Simulation summary

- thermal ALD of Mo on Mo(110) from MoO2(acac)2, then CH3CH2I, then H2, doses: 10 Pa for 2 s then 100 Pa for 10 s then 100 Pa for 10 s, with 5 s purges, acac: acetylacetonate: a mean-field microkinetic model on RPBE//rev-vdW-DF2 (worse than guessing on published processes) (remark: this model missed its lab check; the model has no sink for the precursor's carbon, so any that stays limits growth; no growth of Mo, with solid Mo2C favoured; that may be false, as this functional puts deposition too far uphill) net number of Mo atoms deposited per unit area per cycle at 400 °C 0.00 atoms/nm²
- (2×2)-O_hcp/Ru(0001) at θ_O = 0.25, Mg atom (bonded to 6 C, and to O of the surface) of intact adsorbed MgCp2, surface coverage 0.99 nm⁻²: r2SCAN on r2SCAN+rVV10 geometries (remark: partly dissociated, with a bond stretched by over 18%) atoms-in-molecules (AIM) charge on Mg in the ground state 1.65 e, Bader charge of Mg with the core hole (hole charge included) 1.96 e, increase in the adsorbate's Bader electron population with the core hole (an overestimate of the charge transfer) 0.65
- a-InGaZnO4, mean spectrum of 8 random O atoms, defect-free quenched configuration #8, spectral broadening 1 eV, measured ZnO peak used as the energy calibration standard: r2SCAN with a full core hole (remark: not checked against measurements; a learned potential made the glass) absorption cross-section at the only O K-edge peak 0.93 Mb
- Ti(OiPr)4 adsorbed on bare monoclinic HfO2(-111), coverage 0.57 per nm², intact: HSE06-D3//r2SCAN+rVV10 (remark: not checked against measurements) Ead (negative values indicate attraction to the surface) -4.07 eV
- bare W(110) surface, MoCl5 adsorbed on a full inhibitor layer of bis(dimethylamino)dimethylsilane (bound by SiMe2(NMe2)2 → SiC4H12N* + C2H6N*; 1.3 per nm²), in-plane cell area 1.48 nm², pressure of the gas 10 Pa: transition-state theory on optB88-vdW//r2SCAN+rVV10 (remark: not checked against measurements; the adsorbed precursor is ionized, so this holds only at about one per cell; with estimated vibrations) log10 θeq of the intact molecule at 400 °C, neglecting reactions -0.3
- fluorinated beta-Ga2O3(010), 11.6 F/nm², reaction Ga(CH3)* + 2 F* → Ga vacancy + GaF2(CH3)(g) at a top Ga atom (originally bonded to 3 F and 2 O), 1.37 nm^2 surface supercell: HSE06-D3(BJ)//r2SCAN+rVV10 (remark: not checked against measurements; the surface is metastable, as it has a lower form) E_des(etch product) 4.11 eV
- the asymmetric 67° grain boundary (-4 7 -1)/(1 -6 13) in C11b WSi2: PBEsol+SOC + Landauer transport (remark: the same calculation in r2SCAN missed its lab check on pure metals' clean boundaries; sensitive to the cell, as the crystal has few channels) area-specific resistance 41.5 fΩ m², mean electron reflectivity seen from the (-4 7 -1) grain 84.6 %, mean electron reflectivity seen from the (1 -6 13) grain 87.4 %, Landauer conductance per unit area 0.02073 ×10¹⁵ S/m²
- gas-phase dissociative ionization e⁻ + IrCp(py) → Ir(py) + Cp⁺ + 2 e⁻, py: pyridine: r2SCAN-D4//ωB97X-D3(BJ) (remark: not checked against measurements) reaction threshold energy from thermochemistry at 0 K 13.06 eV
- product complex of the vapor-phase ligand redistribution SnCl2 + Al(CH3)3 → Sn(CH3)Cl + Al(CH3)2Cl, total electron spin 0: r2SCAN-D4//ωB97X-D3(BJ) (remark: not checked against measurements) ΔH(298 K) relative to separated reactants -139.8 kJ/mol
- reaction AlCl3(g) + SiHCl3(g) → Al(SiCl3)Cl2(g) + HCl(g): transition-state theory with Eckart tunneling on PW6B95-D3(BJ)//ωB97X-D3(BJ) (remark: not checked against measurements) common logarithm of the high-pressure limiting rate coefficient in cm³ molecule⁻¹ s⁻¹ at 100 °C -36.0, common logarithm of the high-pressure limiting rate coefficient in cm³ molecule⁻¹ s⁻¹ at 200 °C -31.4, common logarithm of the high-pressure limiting rate coefficient in cm³ molecule⁻¹ s⁻¹ at 300 °C -28.5, common logarithm of the high-pressure limiting rate coefficient in cm³ molecule⁻¹ s⁻¹ at 400 °C -26.4
- N vacancy near the interface, SiO2 on Si3N4, z = 5.0 Å into a-Si3N4 (z = 0 at interface 2), bonding neighbors: 3 Si: hybrid DFT (HSE06) (remark: one site in one model) net magnetic moment (spin only) in charge state -2 1 μB, closest Si–Si distance across the vacancy at charge -2 2.37 Å, highest Hirshfeld atomic spin density, on Si, q = -2 0.21 μB
- zinc blende AlP, vacancy on P's site, defect charge +3, concentration 1e20 cm⁻³, carrier-phonon scattering not included: HSE06 (partly with r2SCAN force constants) + T-matrix and Boltzmann transport (remark: the same calculation in r2SCAN missed its lab check on dopants that give free carriers; the defect's scattering is probably a little low; a lower structure may have been missed; this charge state may not be the stable one) lattice thermal conductivity (T = 300 K, boundary mean free path Λb = 20 nm) 8.81 W/m·K, lattice thermal conductivity (T = 300 K, boundary mean free path Λb = 100 nm) 15.3 W/m·K, lattice thermal conductivity (T = 300 K, boundary mean free path Λb = 1000 nm) 23.7 W/m·K